| crystal | symmetry | case | method | result |
|---|---|---|---|---|
| Rh2PtCuAl8 | C222 | Pd substituting for Cu, 1 in 4 | r2SCAN meta-GGA | density of states within about 0.4 eV of the Fermi energy 0.371 states/eV per atom |
| orthorhombic SnZrTe$_4$ | Imma | neutral Sn-on-Te antisite ($\mathrm{Sn_{Te}}$) (next to 1 Sn and 2 Zr), cell size N$_{atoms}$ = 24 | DFT-LDA | density of states within about 0.4 eV of the Fermi energy 0.462 states/eV per atom |
| rhombohedral InRuLa$_3$ | R3c | Pb-for-In substitution ($\mathrm{Pb_{In}}$), on 1 of 6 sublattice sites | HSE06 hybrid DFT | density of states within about 0.4 eV of the Fermi energy 0.500 states/eV per atom |
| tetragonal InMg$_2$Rh$_3$ | P4/mmm | - | MS1 | density of states within about 0.4 eV of the Fermi energy 0.409 states/eV per atom |
| tetragonal Zr$_2$Sb | I4/mmm | neutral vacant Sb site ($\mathrm{Va_{Sb}}$), cell size N$_{atoms}$ = 30 | GAM | density of states within about 0.4 eV of the Fermi energy 0.782 states/eV per atom |
| Ta2W5MoN8 | P1 | - | OFR2 | density of states within about 0.4 eV of the Fermi energy 0.450 states/eV per atom |
| tetragonal Ni$_{12}$PtFe$_2$Mn | I4/mmm | neutral Pt-on-Fe antisite ($\mathrm{Pt_{Fe}}$), cell size N$_{atoms}$ = 32 | DFT (PBEsol) | density of states within about 0.4 eV of the Fermi energy 1.124 states/eV per atom; spin polarization P close to the Fermi level -37.05 %; total magnetic moment per cell 30.98 Bohr magnetons; maximum local spin moment 3.353 Bohr magnetons |
| orthorhombic WNb$_2$TaP$_4$ | Pmm2 | - | r²SCAN+SOC | density of states within about 0.4 eV of the Fermi energy 0.314 states/eV per atom |
| D022 Al$_3$V | - | Ge-for-vanadium substitution ($\mathrm{Ge_{V}}$), on 1 of 9 sublattice sites | rev-vdW-DF2 | density of states within about 0.4 eV of the Fermi energy 0.462 states/eV per atom |
| tetragonal IrRuO$_4$ | I4$_1$md | neutral vacant Ru site ($\mathrm{Va_{Ru}}$), cell size N$_{atoms}$ = 24 | HISS | density of states within about 0.4 eV of the Fermi energy 0.206 states/eV per atom |
| rhombohedral PrKS$_2$ | R$\bar{3}$m | - | TM | density of states within about 0.4 eV of the Fermi energy 1.073 states/eV per atom; spin polarization P close to the Fermi level 100 %; maximum local spin moment 1.903 Bohr magnetons |
| orthorhombic CrB$_4$ | Immm | N-for-B substitution ($\mathrm{N_{B}}$), on 1 of 24 sublattice sites | r2SCAN meta-GGA | density of states within about 0.4 eV of the Fermi energy 0.127 states/eV per atom |
| InGa2Al2As5 | Cm | - | DFT-LDA | density of states within about 0.4 eV of the Fermi energy 0.468 states/eV per atom |
| orthorhombic AgPdSc | Cmcm | neutral vacant Ag site ($\mathrm{Va_{Ag}}$), cell size N$_{atoms}$ = 36 | r2SCAN meta-GGA | density of states within about 0.4 eV of the Fermi energy 0.473 states/eV per atom |
| monoclinic Ti$_4$CN$_3$ | P2/c | - | HSEsol | density of states within about 0.4 eV of the Fermi energy 0.265 states/eV per atom |
| trigonal Ga$_6$Hf$_{10}$N | P$\bar{3}$1m | - | BEEF-vdW | density of states within about 0.4 eV of the Fermi energy 0.671 states/eV per atom |
| orthorhombic Zr$_3$YN$_4$ | Cmmm | - | DFT-LDA | density of states within about 0.4 eV of the Fermi energy 0.285 states/eV per atom |
| fluorite-type In$_2$Au | - | W-for-Au substitution ($\mathrm{W_{Au}}$), on 1 of 8 sublattice sites | r2SCAN meta-GGA | density of states within about 0.4 eV of the Fermi energy 0.370 states/eV per atom |
| TaIr4Al5 | P4/mmm | In substituting for Al (site 2 of 3), 1 in 20 | DFT-LDA | density of states within about 0.4 eV of the Fermi energy 0.287 states/eV per atom |
| tetragonal CoRhW$_2$ | I4/mmm | vanadium-for-W substitution, on 1 of 16 sublattice sites | DFT (PBEsol) | density of states within about 0.4 eV of the Fermi energy 0.632 states/eV per atom |
| monoclinic MoNb$_2$TaGe$_8$ | Pm | neutral vacant Ge site ($\mathrm{Va_{Ge}}$) (site 8 of 8), cell size N$_{atoms}$ = 24 | DFT (PBEsol) | density of states within about 0.4 eV of the Fermi energy 0.546 states/eV per atom |
| tetragonal NiSc$_2$Mg | P4/mmm | neutral interstitial H atom ($\mathrm{H_{i}}$), cell size N$_{atoms}$ = 32 | HSE06 hybrid DFT | density of states within about 0.4 eV of the Fermi energy 0.516 states/eV per atom |
| tetragonal ZnCo$_2$Ge | P4/mmm | - | DFT (PBEsol) | density of states within about 0.4 eV of the Fermi energy 0.608 states/eV per atom |
| orthorhombic Pd$_2$PuSi$_2$ | Fmmm | - | DFT (PBEsol) | density of states within about 0.4 eV of the Fermi energy 1.685 states/eV per atom; maximum local spin moment 4.847 Bohr magnetons |